Simulation summary

Formula, Space group, Theory, Mean bond length between the Si site and its 4 nearest neighbours [Å]
ordered CdSiSb1.5P0.5, C2, GGA-PBEsol, 2.506
C4H10F4SiS2, P2_1/c, HSE06+D3, 1.646
SiC2O4, C2/c, r²SCAN+rVV10, 1.966